| Crystal | Symmetry | Case | Method | Remark | Conduction-band effective mass [m0] |
|---|---|---|---|---|---|
| SnHg2ZnTe4 | R3m, No. 160 | - | r2SCAN | - | 0.10 |
| C10H6N4O4 | Fmmm | - | HSE06+D3(BJ) | doubtful | 1.49 |
| CsK2AsO4 | I-42m, No. 121 | +1% uniaxial strain along [110] | r2SCAN | - | 0.44 |
| Br | Cmce | at 2 GPa | r2SCAN+rVV10 | doubtful | 6.75 |
| Ge3Cl4Br2 | P-3m1, No. 164 | on the lattice of Sn3Cl4Br2 | SCAN+rVV10 | - | 0.66 |
| cubic ScPb2TaO6 | Fm-3m, No. 225 | at 6 GPa | MVS | - | 0.27 |
| BeCdSnGeP4 | I-4 | - | r2SCAN | - | 0.26 |
| C3H3BrN2S3 | P21/m, No. 11 | - | HSE06+D3(BJ) | - | 3.26 |
| UBi2O6 | P-3m1, No. 164 | +1% biaxial strain in the (0001) plane | HISS | - | 3.48 |
| CsCaSbCl6 | P312 | - | LDA | doubtful: it relaxed to a cell whose proportions differ from the given one's by over 8% | 0.87 |
| In2ScB2N5 | R3m | - | PBEsol | - | 0.25 |
| Pb3Cd2S5 | I4/mmm, No. 139 | - | HISS+SOC | - | 0.22 |
| scheelite ZrGeO4 | - | -1% biaxial strain in the (001) plane | HSE06 | - | 0.99 |
| ordered In0.5Al0.5BN2 | P3m1, No. 156 | - | mBJ | - | 0.58 |
| Mg2Hg4Se5S | P1 | - | HSE06 | - | 0.08 |
| 3R-ScCuO2 | - | +3% biaxial strain in the (11-20) plane | r2SCAN | doubtful | 0.76 |